Calculated properties

According to r2SCAN+rVV10 shifted to the HSE06 gap, Ca2TeI2 (#166) has an onset of direct absorption at 1 per μm of 4.20 eV, a calculated onset above band gap of 0.78 eV, an onset of direct absorption at 10 per μm of 4.20 eV, a direct absorption at 589 nm of 0.00 per μm and an efficiency of an ideal solar cell 0.5 μm thick by direct absorption of 0.0 %.
At the r2SCAN meta-GGA level, Na2LaYS4 (#10) shows a mean Bader charge (Na) of 0.87 e, a mean Bader charge (La) of 1.91 e, a mean Bader charge (Y) of 2.04 e and a mean Bader charge (S) of -1.42 e.
According to r2SCAN+U+rVV10, CsMnCl3 (#166) has a gap slope with pressure of -48.4 meV/GPa, a calculated gap slope with log volume of 1.19 eV, a calculated least direct gap slope with log volume of 1.19 eV, a log moment slope with log volume of 0.07 and a hydrostatic bulk modulus of 24.6 GPa.
According to r2SCAN meta-GGA, Sc4AuGeO (#63) has a mean Bader charge (Sc) of 1.57 e, a mean Bader charge (Au) of -2.58 e, a mean Bader charge (Ge) of -2.17 e and a mean Bader charge (O) of -1.52 e.
At the r2SCAN meta-GGA level, ThOs4P12 (Im-3) shows an energy above hull of 0.0 meV/atom, a cohesive energy of 5.38 eV/atom, a density of 8.52 g/cm³ and a formation energy with spin-orbit coupling of -0.720 eV/atom.
At the r2SCAN meta-GGA level, SrCu3Si2 (#12) shows an interband ε2 (3 eV) of 9.6 and an interband ε2 (5 eV) of 7.2.
According to r2SCAN+U, BaLaBiNiO6 (#1) has a volume of 13.8 Å³/atom.
At the r2SCAN meta-GGA level, BaZnMo2O8 (#164) shows an electron density of states mass of 14 m_e, an effective density of conduction states at 300 K of 1.3e+21 per cm³, a distance to the next conduction band of 0.00 eV, a hole mass of 2.8 m_e, a hole density of states mass of 8.3 m_e and an effective density of valence states at 300 K of 6e+20 per cm³.
At the r2SCAN meta-GGA level, Y3MgIn2 (#123) shows a mean Bader charge (Y) of 1.30 e, a mean Bader charge (Mg) of -0.62 e and a mean Bader charge (In) of -1.64 e.
According to r2SCAN shifted to the HSE06 gap, YNbCo2Sb2 (#31) has a refractive index at long wavelengths of 4.15, an electronic permittivity of 17.2, a refractive index at 589 nm of 5.80, a birefringence at long wavelengths of 0.081, a birefringence at 589 nm of 0.348 and an onset of direct absorption at 1 per μm of 1.53 eV.
At the r2SCAN meta-GGA level, Zr2Ni4GaAl (P-3m1) shows an electrons per atom (filled shells, Ga 4p) of 2.6, a band centre from the Fermi level (filled shells, Ga 4p) of -3.08 eV, an electrons per atom (filled shells, Al 3p) of 2.5 and a band centre from the Fermi level (filled shells, Al 3p) of -2.94 eV.
According to r2SCAN meta-GGA, Rh2Al8Si (#12) has an elastic constant (C11) of 235 GPa, an elastic constant (C12) of 85.1 GPa, an elastic constant (C13) of 68.1 GPa, an elastic constant (C22) of 170 GPa, an elastic constant (C23) of 84.0 GPa and an elastic constant (C33) of 265 GPa.
According to r2SCAN meta-GGA, Zr2Ti4Co3N3 (#15) has an electrons per atom (filled shells, N 2p) of 4.1 and a band centre from the Fermi level (filled shells, N 2p) of -5.28 eV.
According to r2SCAN+U+rVV10, MnC6O6N2H6S2F6 (#2) has an elastic constant (C44) of 3.3 GPa, an elastic constant (C55) of 9.7 GPa, an elastic constant (C66) of 16.9 GPa, an elastic constant (C14) of -0.2 GPa, an elastic constant (C15) of -0.2 GPa and an elastic constant (C16) of 3.4 GPa.
At the r2SCAN meta-GGA level, NaLuPd6O8 (Pm-3) shows a field gradient Vzz (Na) of 0.00 ×10²¹ V/m², a field gradient Vzz (Lu) of 0.00 ×10²¹ V/m², a field gradient Vzz (O) of -11.3 ×10²¹ V/m², a field gradient's asymmetry (O) of 0.00, a quadrupole coupling size (O) of 6.98 MHz and a highest NQR line (O) of 2.10 MHz.
At the r2SCAN+U level, olivine LiFeAsO4 (Pnma) shows a field gradient Vzz (Li) of 0.109 ×10²¹ V/m², a field gradient's asymmetry (Li) of 0.48, a quadrupole coupling size (Li) of 0.105 MHz, a highest NQR line (Li) of 0.055 MHz, a field gradient Vzz (Fe) of 17.1 ×10²¹ V/m² and a field gradient's asymmetry (Fe) of 0.46.